Calculated properties

crystal & symmetry & system & theory & remark & result \\
\hline
Ta (elemental tantalum) & Im$\bar{3}$m & jump of one solute Mn atom into a neighboring Ta vacancy, jump distance 2.86 Å, fractional displacement (0.5, 0.5, 0.5) & RPBE & not checked against measurements & migration barrier 0.71 eV \\
H$_3$PO$_4$-promoted Si–N hydrolysis of the silicon nitride model cluster Si(NH$_2$)(OH)$_2$-NH$_2$ in water & - & 3 additional explicit water molecules, 1 M etchant, associative mechanism & LC-ωPBE-D3(BJ)/SMD//B3LYP-D4 & this method missed its lab check; ωB97M-V's Si-N barriers are far below those from measured etch rates & activation free energy at 25 °C (largest rise from the reactants or any earlier minimum) 35.8 kJ mol⁻¹; base-10 logarithm of the per-bond Eyring rate in s⁻¹ at 25 °C and an etchant concentration of 1 mol L⁻¹ 6.5 \\
Mo(110) precovered with 0.5 ML O in threefold hollow sites (2×1), with 21.5 F/nm² then adsorbed & - & reaction F(g) → F(surface), cell area 1.12 nm² & r2SCAN+rVV10 & this method missed its lab check; a rebuilt layer, which a real surface needn't reach & integral reaction energy at this coverage, averaged from zero coverage -4.45 eV \\
additional Cl atom in a-Ti$_{37}$Al$_{27}$C$_{36}$ & - & in one cell, at the most stable site, with nearby atoms Ti 2.41, Al 2.43, Ti 2.56, Ti 2.67, Ti 3.06 Å away, without zero-point energy & r²SCAN & not checked against measurements; a learned potential made the glass & solution energy E$_{sol}$ at the lowest-energy site (per atom, referenced to Cl$_2$ gas) -1.07 eV \\
B-tantalum(V) oxide & - & Cr interstitial & HSE & a lower state may be missing; less sure for a partly filled d or f shell; a charge may not be stable; an unsure finite-size correction; the carriers may be the host's own; the host's gap is unsure; this method missed its lab check & ε(6+/5+) − E$_v$ 0.05 eV; E$_c$ − ε(6+/5+) 4.71 eV \\
TaN (tantalum(III) nitride) & P$\bar{6}$m2 & randomly placed N vacancies, 11.8 defects per 100 lattice sites, i.e. 24% of the N sublattice, static lattice, directionally averaged & PBEsol + Kubo-Greenwood & not checked against measurements; unreliable and perhaps mostly an artifact, as the method gives even the perfect crystal a sizable resistivity; the host has few or slow carriers, so it may be off severalfold & ρ$_{res}$ 476 μΩ cm; residual electrical resistivity normalized by defect concentration 40 μΩ cm per % of sites \\
slab model of the orthorhombic Pca21 Hf$_{0.5}$Zr$_{0.5}$O$_2$ (110) surface (free-standing, 3 cation layers) & - & adsorbate-free, polar along c, Hf and Zr ordered in alternate layers & r2SCAN+rVV10 & not checked against measurements; it may have no barrier to the lower form; only metastable & mean cation q$_{Bader}$ (cation layer 1 from the higher-E$_{vac}$ face) 2.58 e; mean cation q$_{Bader}$ (cation layer 2 from the higher-E$_{vac}$ face) 2.65 e; mean cation q$_{Bader}$ (cation layer 3 from the higher-E$_{vac}$ face) 2.58 e \\
reaction Ni(dmap)2* → Ni(CH3N(CH3)CHCH(CH3)O)(dmap)* + H* on Ni/Si-terminated NiSi(111) & - & dmap: 1-dimethylamino-2-propoxide & optB88-vdW//rev-vdW-DF2 & the same calculation in rev-vdW-DF2 missed its lab check; the surface itself rearranges; DFT didn't follow the whole path & E$_{TS}$ − E$_{IS}$, with the adsorbed reactant as initial state 1.93 eV; E$_a$,app (from the gas-phase reactant) -0.86 eV \\
D513 Ni2Al3(11-20) / 7.4 O atoms per nm² / D513 Ni2Al3(11-20) junction & - & stack given from the bottom upwards, close-packed rows aligned & PBEsol + Landauer transport & the same calculation in r2SCAN missed its lab check on sharp joins of pure metals; an idealized interface; a lower structure may exist & specific resistance 2.75 fΩ m²; average electron reflection coefficient 61.9 %; G/A (Landauer) 0.2255 ×10¹⁵ S/m² \\
Sn-doped wurtzite ZnO with Sn on 4.17% of cation sites and charge-compensating vacancies on 4.17% of cation sites & - & fully relaxed Zn$_{44}$Sn$_2$O$_{48}$ supercell, one special quasi-random structure & GGA-PBEsol & not checked against measurements & a lattice parameter 3.259 Å; c-axis lattice constant 5.150 Å \\
near-surface diffusion of C away from the bulk in Co/Si-terminated CoSi(100) & - & absorbed C (up to 2.15 Å deep) to adsorbed, each in its lowest-energy site, 1.3 atoms/nm² & r2SCAN+rVV10 on rescaled rev-vdW-DF2 geometries & not checked against measurements; the slab may have a lower magnetic state & overall activation barrier E$_a$ (not ZPE-corrected) 0.00 eV \\
C at the Cu(001)/TiN(001) coincidence interface & - & 0.83 nm² of interface per solute atom, surface cell ratio 13:9, relative rotation 33.7°, residual TiN strain 1.5% / 1.5% & RPBE & not checked against measurements; an idealized interface, with no sites tried inside the TiN & minimum segregation energy over all sites, relative to an interstitial site in bulk Cu (negative if bound) -1.12 eV \\
NiSi$_2$ (nickel disilicide) & - & (113) slab, CaF₂ structure, non-reconstructed, cut off-axis from (111), complete Si–Ni–Si sandwich atop each terrace, step-edge termination with the third lowest PBEsol energy midway between the Si-rich and Ni-rich limits, fewest neighbors on Ni (4), 1 fewer Si per edge repeat than bulk and terraces account for & RPBE on rescaled PBEsol geometries & not checked against measurements & work function Φ 4.3 eV \\
adsorbate-free Si(001)-(2×1) with one C atom immediately below the reaction site & - & reaction GeH4(g) → GeH3* + H* (dissociative adsorption) at the two atoms of one dimer (bare Si and bare Si), surface supercell of 2.36 nm² & RPBE//r2SCAN+rVV10 & not checked against measurements & precursor-state adsorption energy before reaction (negative = bound) 0.11 eV; overall reaction energy, from the separated reactants to the product -1.96 eV \\
α-cristobalite SiO$_2$(101) with 4.9 Q3 silanols (single Si-OH) per nm² & - & reaction O-Co(C5H5)* + H2O → O-Co(OH)* + CpH (co-reactant's ligand exchange; following O-H* + CoCp2 → O-Co(C5H5)* + CpH; the grafted Co is bonded to one O and one OH of the surface), surface supercell of 1.63 nm² & HSE06-D3(BJ)//r2SCAN+rVV10 & not checked against measurements; the reference surface isn't in its lowest form; the reference surface relaxed to a lower form & net reaction energy including product desorption, from separated reactants to separated products 0.89 eV; ΔE$_{rxn}$ from the separated reactants to the separated products, at the most favourable site found 0.54 eV; reaction energy from separated reactants to adsorbed products, before desorption 0.06 eV; E$_{des}$ of the gaseous product 0.82 eV \\
a-Al$_2$O$_3$ with an OH site density of 7.2 sites/nm² & - & reaction Mo(CO)6 → Mo(CO)5* + CO at a full inhibitor layer of bis(dimethylamino)dimethylsilane (bound by SiMe2(NMe2)2 + H* → SiC4H12N* + C2H7N; 1.8 per nm²), supercell area of 1.11 nm² & ωB97M-V//r2SCAN+rVV10 & not checked against measurements; one patch of a glass that a learned potential made; the slab has a lower form & transition-state level, with the zero of energy at the separated reactants 0.90 eV; reaction barrier from the adsorbed state 1.48 eV; reaction energy with the products still adsorbed, referenced to the separated reactants 0.17 eV; net reaction energy with reactants and products at infinite separation 0.43 eV \\